First-principles data

orthorhombic TaScB4 (Pmmm) by DFT (PBE) => DOS within ~0.2 eV of E_F 0.115 states/eV per atom
monoclinic Ce2Cl3Br3 (Pm), -1.2% [010] uniaxial strain by DFT (PBE) => DOS within ~0.2 eV of E_F 1.496 states/eV per atom, spin polarization near the Fermi level 100 %, maximum spin magnetic moment on a single atom 0.985 Bohr magnetons, energy relative to the unstrained structure 0.151 meV atom⁻¹, uniaxial stress (tension positive) -0.314 GPa
cubic Pd (Im-3m) by r2SCAN meta-GGA => DOS within ~0.2 eV of E_F 1.292 states/eV per atom, ⟨v_F⟩ 4.685 10⁵ m/s
PdCo2Ni (P4/mmm) by WC => DOS within ~0.2 eV of E_F 1.290 states/eV per atom, ⟨v_F⟩ 2.823 10⁵ m/s, spin polarization near the Fermi level -74.65 %, maximum spin magnetic moment on a single atom 1.834 Bohr magnetons
tetragonal AlCu3Pd3Fe (P-4m2) by DFT (PBEsol) => DOS within ~0.2 eV of E_F 0.600 states/eV per atom, spin polarization near the Fermi level -60.37 %, maximum spin magnetic moment on a single atom 3.024 Bohr magnetons
monoclinic CuMnB8 (C2/m) by DFT (PBEsol) => DOS within ~0.2 eV of E_F 0.288 states/eV per atom, spin polarization near the Fermi level 2.74 %, maximum spin magnetic moment on a single atom 0.530 Bohr magnetons
trigonal ReSnSSe3 (P3m1) by LDA (VWN) => DOS within ~0.2 eV of E_F 0.577 states/eV per atom
orthorhombic VTaN2 (Imm2) by SCAN => DOS within ~0.2 eV of E_F 0.071 states/eV per atom
D019 SnFe3 by r2SCAN meta-GGA => DOS within ~0.2 eV of E_F 0.552 states/eV per atom, spin polarization near the Fermi level -31.95 %, maximum spin magnetic moment on a single atom 2.721 Bohr magnetons [experiment: ordered moment 2.27 μB (D0_19, for Fe, 77 K)]
cubic PbFeRu2 (Fm-3m) by DFT-LDA (remark: doubtful) => DOS within ~0.2 eV of E_F 0.848 states/eV per atom, spin polarization near the Fermi level 27.26 %
orthorhombic Ti2TaZrSi4 (Cmmm), ε = +1% along [100], all other strain components zero by DFT (PBEsol) => DOS within ~0.2 eV of E_F 0.580 states/eV per atom, energy relative to the unstrained structure 1.038 meV atom⁻¹, uniaxial stress (tension positive) 2.376 GPa
epsilon-Fe2N-type W2C, biaxial ε_∥ = -2.25%, (0001) plane by optB86b-vdW => DOS within ~0.2 eV of E_F 0.616 states/eV per atom, energy relative to the unstrained structure 19.52 meV atom⁻¹, mean in-plane normal stress in the tension-positive convention -10.28 GPa
AlCr2B2 MAB phase by WC => DOS within ~0.2 eV of E_F 0.451 states/eV per atom
CsAgF3 perovskite (I4/mcm) by DFT (PBEsol) => DOS within ~0.2 eV of E_F 0.219 states/eV per atom
Zr2TiPdSi4 (Pm) by r2SCAN meta-GGA => DOS within ~0.2 eV of E_F 0.374 states/eV per atom
rhombohedral Cr3TaSi4 (R3) by DFT (PBE) => DOS within ~0.2 eV of E_F 0.865 states/eV per atom
AuInH4 (Cmmm), at 4.5 GPa by PBE+D3(BJ) => DOS within ~0.2 eV of E_F 0.119 states/eV per atom
hexagonal Sb (P63/mmc) by DFT (PBE) => DOS within ~0.2 eV of E_F 0.693 states/eV per atom, ⟨v_F⟩ 10.73 10⁵ m/s, relative total energy (Pm-3m phase taken as zero) 219.2 meV atom⁻¹
Ge2BiGaS5 (P3m1) by rev-vdW-DF2 (remark: doubtful: it relaxed to a cell whose proportions differ from the given one's by over 8%) => DOS within ~0.2 eV of E_F 0.286 states/eV per atom
orthorhombic TiZrSi4 (Amm2), at 8 GPa by DFT (PBEsol) => DOS within ~0.2 eV of E_F 0.222 states/eV per atom
orthorhombic AsSbSeTe2 (Imm2) by revTPSS => DOS within ~0.2 eV of E_F 0.543 states/eV per atom
tetragonal MoW7 (P-4m2) by r2SCAN meta-GGA (remark: doubtful) => DOS within ~0.2 eV of E_F 0.346 states/eV per atom
WAg3 (I4/mmm) by DFT (PBE) => DOS within ~0.2 eV of E_F 0.983 states/eV per atom, ⟨v_F⟩ 2.185 10⁵ m/s
trigonal GaMo4CP2 (P-3m1) by DFT-LDA => DOS within ~0.2 eV of E_F 0.674 states/eV per atom